| compound | space group | system | functional | remark | result |
|---|---|---|---|---|---|
| the third transition state in the aqueous cleavage of the Si-Si bond of Si(SiH3)F2-SiH3 (a cluster model of silicon) by F⁻ with NH4⁺ | - | 3 further explicit waters, etchant at 1 mol/L, its parts already together, associative path; at this point: 2 H transfers | ωB97M-V/SMD//B3LYP-D4 | - | IAO charge on the central Si atom 1.66 e; IAO charge q(Si) of the leaving atom -0.17 e |
| adsorbate-free W(110) | - | Al atom (in C4H10AlO; bonded to O and C, and to 2 W of the surface) of reacted AlMe2(OiPr) (split into C4H10AlO (on W) and CH3 (on W)), coverage 0.88 per nm² | r2SCAN ΔSCF on r2SCAN+rVV10 geometries | its lab check passed, but had no case like this; its calibration, in a metal, may not carry over; other products may be lower | Al 2p3/2 binding energy (referenced to the Fermi level, calibrated to one measured line) 72.58 eV |
| a free-standing (110) film of 10 cation layers cut from polar orthorhombic (Pca21) Hf0.5Zr0.5O2 | - | polar axis c, Hf and Zr in alternate planes, bare | r2SCAN+rVV10 | not checked against measurements | surface energy σ (mean of both faces) 1.97 J/m^2; E$_{rel}$ (reference: bulk monoclinic P21/c) 491.2 meV per cation; bulk energy of the parent phase with respect to monoclinic P21/c bulk 39.3 meV per cation; absolute electrostatic potential energy difference between the vacuum regions on either side of the slab 0.01 eV |
| Br substituting for one Si atom at a depth of 4.4 Å in Si-terminated tetragonal WSi$_{2}$(112) | - | - | rev-vdW-DF2 | this method missed its lab check on pure metals | substitutional formation energy E$_{f}$ (μ_Br from gaseous HBr minus 1/2 H$_{2}$, μ_Si from bulk solid Si) 3.86 eV |
| oxygen vacancy in amorphous mixed In–Ga oxide, metal ratio In:Ga = 1:1 | - | 180-atom sample no. 2 | r2SCAN | a learned potential made the glass; not checked against measurements; the RPA puts such levels lower in energy; corrected for the glass's own relaxation | thermodynamic (+2/0) level measured downwards from the conduction band minimum, with the site optimized separately for each charge state -0.41 eV |
| InGaZnO$_{4}$ quenched into the amorphous state at 3 K ps⁻¹ | - | O atom (neighbours Ga at 1.94 Å (which has 5 O), Zn at 2.06 Å (4 O), In at 2.25 Å (5 O), In at 2.31 Å (5 O); 2.73 Å from the defect) at an O vacancy holding one H (charge +1; as H on metal; the missing O was bonded to 3 In and 1 Zn; nearest metals Zn at 2.0 Å, In at 2.0 Å, In at 2.7 Å, In at 3.1 Å and Ga at 3.3 Å) | r2SCAN | such values missed their lab check; a learned potential made the glass | ¹⁷O quadrupole coupling C_Q (eQV_zz/h) -2.95 MHz; EFG tensor asymmetry 0.63 |
| [Ga(NH$_{3}$)$_{3}$(H$_{2}$O)$_{3}$]3+ = [Ga(NH$_{3}$)$_{3}$(OH)(H$_{2}$O)$_{2}$]2+ + H+ (aqueous) | - | - | ωB97M-V/SMD//B3LYP-D4 with 12 explicit outer waters | this method missed its lab check; the method's mean absolute error on like measurements is 1.6 log units | −log K$_{a}$ at 25 °C 2.3; Δ$_{r}$G⦵(25 °C) 13.0 kJ mol⁻¹ |
| surface reaction CHCCHCHCCHC_ads → CCHCHCCHC_ads + CH_ads over Ru(10-11) | - | - | r2SCAN+rVV10//rev-vdW-DF2 | the same calculation in rev-vdW-DF2 missed its lab check; no saddle, as the path falls straight to the products | barrier along the proposed path, relative to the adsorbed reactant 0.18 eV |
| Al | Fm-3m | Hf on Al's site | RPBE | the same calculation in PBEsol missed its lab check | defect relaxation volume 6.7 Å³; dE_f/dε for biaxial strain in the (111) plane, tension positive -34 meV/%; formation energy change per unit tensile strain under [100] uniaxial stress -9 meV/% |
| the gas-phase dissociation CFCl2⁻ → CFCl + Cl⁻ | - | - | ωB97M-V//ωB97X-D3(BJ) | not checked against measurements | D(0 K) 0.96 eV |
| pair of neutral S and Rb atoms in vacuum | - | lowest electronic state found, classical scattering by the repulsive part of the potential, by centre-of-mass energy | scalar-relativistic Hartree-Fock | not checked against measurements | diffusion cross section at 100 eV 4.14 Å²; diffusion cross section at 300 eV 2.41 Å²; diffusion cross section at 1000 eV 1.13 Å²; diffusion cross section at 3000 eV 0.535 Å² |
| Rh(chd) adsorbed on Rh(211) | - | chd: 1,3-cyclohexadiene | RPBE//rev-vdW-DF2 | the same calculation in rev-vdW-DF2 missed its lab check | formation energy with Rh(s), CH$_{4}$(g) and H$_{2}$(g) as reference states 6.22 eV |
| SiO$_{2}$/4H-SiC stack with (0001) and (000-1) interfaces | - | Si atom (bonded to 4 C at 1.78 to 1.89 Å; 2.6 Å from the defect's centre; 3.6 Å into the 4H-SiC from the interface at the C face (000-1) of 4H-SiC) at interstitial C (charge 0; spin moment 2 μB; 6.1 Å into the 4H-SiC from the interface at the C face (000-1) of 4H-SiC) in a stack | HSE06 | one small model of the interface | ground-state intrinsic atomic orbital (IAO) charge on the silicon atom 1.06 e |
| [HfCl$_{2}$(OH)$_{2}$(H$_{2}$O)$_{2}$] = [HfCl$_{2}$(OH)$_{3}$(H$_{2}$O)]⁻ + H⁺ in aqueous solution | - | - | ωB97M-V/SMD//B3LYP-D4 with no outer waters and a literature proton hydration energy | this method missed its lab check; the method's mean absolute error on like measurements is 4.1 log units | −log K$_{a}$ at 25 °C 2.1; Δ$_{r}$G⦵(25 °C) 11.8 kJ mol⁻¹ |
| amorphous indium-zinc oxide (5:1 In:Zn) | - | O atom (bonded to 3 In and 1 Zn at 2.07 to 2.42 Å), defect-free, quenched sample 1 | HSE06 on r2SCAN geometries | such values missed their lab check; a learned potential made the glass | ¹⁷O quadrupole coupling C_Q (eQV_zz/h) 3.76 MHz |
| bare Si(001)-2×1 surface | - | reaction SnH4(g) → SnH3* + H* (dissociative adsorption) at neighbouring atoms of two dimers in one row (bare Ge and bare Ge), 2.36 nm² cell | transition-state theory on rev-vdW-DF2//r2SCAN+rVV10 | r2SCAN+rVV10 missed its lab check on barriers; a barrierless path may exist; a state with two lone dangling bonds may have a lower, spin-polarized form | log10[k(800 °C)/s⁻¹], starting from the adsorbed state 11.0; log10[k(1000 °C)/s⁻¹], starting from the adsorbed state 11.1 |
| the reaction Mo(N(CH3)2)2(NH3)* → Mo(HN(CH3)2)(N(CH3)2)(NH2)* on Mo/N-terminated β-Mo2N(001) | - | - | harmonic transition-state theory on r2SCAN+rVV10//rev-vdW-DF2 | the same calculation in rev-vdW-DF2 missed its lab check on barriers; close to its periodic image, so may depend on the cell's size; further bonds break past the saddle | log10 of the rate constant of the forward reaction in s⁻¹ at 200 °C 0.6; log10 of the rate constant of the forward reaction in s⁻¹ at 300 °C 2.7; log10 of the rate constant of the forward reaction in s⁻¹ at 400 °C 4.2; log10 of the reverse rate constant in s⁻¹ at 300 °C 3.2 |
| pair of neutral Na and Sb atoms in vacuum | - | lowest electronic state found, classical scattering by the repulsive part of the potential, by centre-of-mass energy | scalar-relativistic CCSD(T) | not checked against measurements | diffusion cross section at 100 eV 3.63 Å²; diffusion cross section at 300 eV 2.20 Å²; diffusion cross section at 1000 eV 1.08 Å²; diffusion cross section at 3000 eV 0.508 Å² |
| CaPtSi | P213 | r2SCAN structure | r2SCAN with spin–orbit coupling + Boltzmann transport with a constant mean free path | the same calculation in r2SCAN missed its lab check | normal Hall coefficient at 295 K (low field, negative for n-type conduction) 8.88 ×10⁻¹⁰ m³/C |
| single Cu atom on free-standing monolayer 1H-TaS$_{2}$ with a single Ta vacancy | - | - | rev-vdW-DF2 | not checked against measurements; a trap on the path costs more to leave; leaving the opening costs more | cross-layer diffusion barrier starting at the landing site 0.01 eV |
| a shorted capacitor of polar (Pca21) Hf0.5Zr0.5O2 (001) between Rh(110) electrodes | - | 8 cation planes thick, ordered alloy, fcc Rh strained to fit the film, abrupt single-domain model, polarization counted from cubic fluorite, polarized from bottom to top, with one O moved from the film's outermost layer into the electrode at the bottom interface, one per 79 Å², neutral cell | LDA on r2SCAN+rVV10 geometries | not checked against measurements; the moved atom left the layer that it was put in; an unfinished lab check has two electrodes in the wrong order | total-energy change for uptake of that oxygen atom by the electrode 2.20 eV |
| α-cristobalite SiO$_{2}$(101) slab terminated by 4.9 single Si–OH groups per nm² of surface | - | etch step (*O)3SiF + CF2(g) → (*O)2SiF-CF2-*O (CF2 inserting into the Si-O back bond), 1.63 nm² cell | HSE06-D3(BJ)//r2SCAN+rVV10 | - | computed E$_{g}$ of the thin slab before reaction, surface states included 7.75 eV; E$_{HOMO}$ − E$_{vac}$ of the slab before reaction -9.15 eV; slab LUMO energy vs. vacuum before the reaction step -1.40 eV; computed electronic band gap of the thin slab in the transition structure, with surface states included 7.34 eV; computed HOMO–LUMO gap of the thin slab with the reaction products adsorbed, including surface states 7.57 eV |
| polar orthorhombic (Pca21) ZrO2 with La on 12.5% of the cation sites, Si on 6.25% of the cation sites and compensating vacancies on 3.12% of the O sites | - | stress-free, one quasi-random Zr26La4Si2O62 cell | LDA | not checked against measurements; the polar phase is strongly distorted | bulk modulus K (VRH) 182 GPa; VRH shear modulus 71 GPa |
| pseudomorphic Ni film on Rh(100) | - | - | PBEsol | the same calculation in r2SCAN+rVV10 missed its lab check on wetting | energy change per atom on transferring metal from its unstrained bulk to monolayer 1 (negative when it wets) -0.03 eV; differential formation energy per atom of monolayer 2 (reference: unstrained bulk metal) 0.14 eV; differential formation energy per atom of monolayer 3 (reference: unstrained bulk metal) 0.08 eV; energy per unit area to cover the bare substrate with one monolayer taken from the bulk metal -0.06 J/m^2; binding energy per atom of the first monolayer relative to free atoms (positive = bound) 5.48 eV; energy per film atom to move the first monolayer from on top of the substrate to just below its top layer 0.18 eV |
| Cl-capped silicon (100)-(2×1) surface, one Cl on each atom of the dimers | - | reaction Cl* + SiH3Cl → H* + SiH2Cl2, 1.18 nm² cell, gas at 10 Pa | transition-state theory on rev-vdW-DF2//r2SCAN+rVV10 | this method missed its lab check on sticking probabilities | Arrhenius activation energy of the reaction from the adsorbed state at 250 °C 1.38 eV; common logarithm of the forward reaction rate coefficient (per second, from the adsorbed state) at 250 °C -2.2; log10 of the reverse rate constant in s⁻¹ at 250 °C -3.1; log10 of the reactive sticking coefficient at 250 °C -16.2 |
| clean copper (110) surface | - | reaction aniline → NHPh* + H* (by N-H scission), 1.08 nm² cell | r2SCAN+rVV10 | this method missed its lab check on barriers | activation barrier relative to the adsorbed state 1.22 eV; saddle-point energy relative to the isolated reactants -0.48 eV |
| gaseous Y(iPr-fmd) | - | name: (N,N'-diisopropylformamidinato)yttrium | binary-encounter-Bethe (BEB) theory on Hartree-Fock orbitals with an ωB97M-V threshold | not checked against measurements; Hartree-Fock's electronic state may differ from DFT's | electron-impact TICS at 50 eV 26.5 Å²; electron-impact TICS at 70 eV 27.3 Å²; electron-impact TICS at 100 eV 26.1 Å²; electron-impact TICS at 200 eV 20.4 Å²; electron-impact TICS at 500 eV 11.8 Å²; electron-impact TICS at 1000 eV 7.15 Å² |
| gaseous POCl | - | name: chlorooxophosphorus | ωB97M-V without VV10//ωB97X-D3(BJ) | - | net dipole moment 1.97 D |
| the gas-phase reaction CH3CH(OH)CH2NCH2 → CH3CHOH + CH2NCH2 | - | - | ωB97M-V//PBE0-D3(BJ) | not checked against measurements | enthalpy of reaction at 298 K 313.7 kJ mol⁻¹ |
| free-standing (011) slab of polar orthorhombic (Pca21) HfO$_{2}$ with 4 cation layers | - | polar axis c, with 1 × (F⁻ added on the positive face and O replaced by F on the negative face) per 37 Å² cell | r2SCAN on r2SCAN+rVV10 geometries | not checked against measurements | surface energy σ (mean of both faces, relative to the crystal and free HF and H2O at 0 K) 0.92 J/m^2; E$_{form}$ referenced to monoclinic P21/c bulk and free molecular HF and H$_{2}$O at 0 K 596.9 meV per cation; bulk energy of the parent phase with respect to monoclinic P21/c bulk 61.7 meV per cation; energy change ΔE on adding charges to the faces of the bare film by uptake of HF and loss of H$_{2}$O (per pair, negative when favoured) -4.387 eV; vacuum level difference between the polar faces (positive minus negative) 1.90 eV |
| isolated Cu adatom on a pseudomorphic Ru monolayer on Mo(110) | - | - | PBEsol | not checked against measurements; the added element's arrangement is assumed | activation energy for adatom hopping along the easiest direction 0.586 eV; activation energy for adatom hopping in the second easiest direction 0.586 eV; surface exchange barrier 0.923 eV |
| wurtzite AlN doped with 8.33% Ga on the cation sites | - | stress-free, one quasi-random Al44Ga4N48 cell, uniform polarization reversal through the layered hexagonal structure | r2SCAN | - | ½ΔP on switching, c-axis component 135.0 μC/cm² |